First-principles data

Within r2SCAN+D3(BJ), a free-standing 2D crystal of V2ZrHf2Se10 (C2/m, monoclinic) (2-layer stack) is found to have a mean NN distance of 2.581 Å, a geometric thickness (center to center of the outermost atoms) of 9.401 Å and a mean spacing of neighbouring layers of 6.171 Å.

HfCu2As2 (P-3m1, trigonal) was studied in DFT (PBEsol), where its V/N equals 16.7 Å3/atom.